First-principles data

We ran r²SCAN+rVV10 on C11H11N5O4 (P-1) and found that its energy separation between the two highest valence bands is 0.02 eV.
When Sr<sub>2</sub>PtO<sub>3</sub> (Immm, orthorhombic) is calculated with r²SCAN, the energy separation between the two highest valence bands is 0.08 eV.